First-principles data

Formula & Symmetry & System & Theory & Theoretical E$_{gap}$ [eV] \\
\hline
B19 IrW & - & -2.25% biaxial strain in the (010) plane & HSE06 hybrid DFT & 0.0 \\
lithium zirconium ruthenium arsenide LiZrRuAs & F$\bar{4}$3m & on the lattice of LiZrRuSb & MN12-SX & 0.7 \\